{"compound": "zinc blende aluminum arsenide", "space_group": "F-43m", "system": "(110) surface, 4.1 Å film", "method": "GGA-PBE", "surface energy γ [J m⁻²]": 0.6}